Compound, Space group, Case, Theory, Remark, Result
Co6PdNi, P3m1, -, HSEsol, "doubtful: the run may have ended in a false, metastable or unconverged electronic or spin state", electronic density of states near the Fermi level (within about 0.2 eV) 0.336 states/eV per atom; DOS spin polarization near E_F -39.30 %; largest atomic spin magnetic moment 2.153 μB
ErRu2Si2 (100) surface, I4/mmm, 8.3-Å-thick slab, PBEsol, doubtful, electronic density of states near the Fermi level (within about 0.2 eV) 2.050 states/eV per atom
AgCu7, -, "(100) slab, thickness of about 7 Å, with substitution of the outermost Ag by Ni", HSE06, doubtful, electronic density of states near the Fermi level (within about 0.2 eV) 0.251 states/eV per atom
Sn2Se3Te, Pm, -, rev-vdW-DF2, -, electronic density of states near the Fermi level (within about 0.2 eV) 0.127 states/eV per atom
TiNb2Ge2, P4/mbm, "(100) surface, 10.1 Å film", r2SCAN, -, electronic density of states near the Fermi level (within about 0.2 eV) 0.760 states/eV per atom
TiCuSb, I4/mmm, -, SG4, -, electronic density of states near the Fermi level (within about 0.2 eV) 0.573 states/eV per atom
Y4HfRh5 (110) surface, P4/mmm, 9.4-Å-thick slab, HSE06, -, electronic density of states near the Fermi level (within about 0.2 eV) 0.549 states/eV per atom
Sr4S3 (10-11) surface, R-3m, 7.3-Å-thick slab, r2SCAN, doubtful, electronic density of states near the Fermi level (within about 0.2 eV) 0.468 states/eV per atom
Y3AuZn2, P-3m1, "(10-10) surface, 13.0 Å film", vdW-DF3-opt2, -, electronic density of states near the Fermi level (within about 0.2 eV) 0.974 states/eV per atom
SrCaRhGa, R3m, "(11-20) surface, 10.6 Å film", rMS-RPBEl, -, electronic density of states near the Fermi level (within about 0.2 eV) 0.679 states/eV per atom
HfPd2Au, P4/mmm, -, BLYP, -, electronic density of states near the Fermi level (within about 0.2 eV) 0.346 states/eV per atom; mean magnitude of the group velocity on the Fermi surface 5.959 10⁵ m/s
Ir3RhAl4, I4/mmm, -, PBEsol, -, electronic density of states near the Fermi level (within about 0.2 eV) 0.292 states/eV per atom; Hill shear modulus 109.5 GPa; aggregate Young's modulus Y (VRH) 284.8 GPa; single-crystal elastic constant C11 399.7 GPa; single-crystal elastic constant C12 131.8 GPa; single-crystal elastic constant C13 183.8 GPa
Mn2FeGe (110) surface, F-43m, 8.0-Å-thick slab, PBEsol, doubtful, electronic density of states near the Fermi level (within about 0.2 eV) 1.026 states/eV per atom; DOS spin polarization near E_F 8.38 %; largest atomic spin magnetic moment 2.735 μB
TaNb2C2 (11-20) surface, R-3m, 9.4-Å-thick slab, rev-vdW-DF2, -, electronic density of states near the Fermi level (within about 0.2 eV) 0.613 states/eV per atom
Ba2MgSn6, P-3m1, "(11-20) surface, 13.9 Å film", v2-sregTM, -, electronic density of states near the Fermi level (within about 0.2 eV) 0.428 states/eV per atom
TiWO3, C2/m, -, HSE06, -, electronic density of states near the Fermi level (within about 0.2 eV) 0.341 states/eV per atom